First-principles data

* NaHg2MnCl8 in P-1: r²SCAN+U+rVV10 N_v at 300 K 6.5e+19 per cm³, splitting between the top valence band and the next same-spin band 0.43 eV, absolute energy difference between the majority- and minority-spin VBMs 0.56 eV